Computed values

Co2Si3P (P-4m2) was studied in r²SCAN, where its bulk modulus equals 178 GPa. SrLaAuSi3 (Fmmm) was studied in r²SCAN, where its bulk modulus equals 83 GPa. orthorhombic PtPdYCa (Amm2, no. 38) was studied in r²SCAN, where its bulk modulus equals 79 GPa. orthorhombic Al2RhLa (Cmcm, no. 63) was studied in r²SCAN, where its bulk modulus equals 80 GPa.